formula; symmetry; case; theory; calculated band gap [eV]
Ba₄B₁₁O₂₀F; Cmc2₁, no. 36; r²SCAN-relaxed geometry; G0W0@r²SCAN; 8.0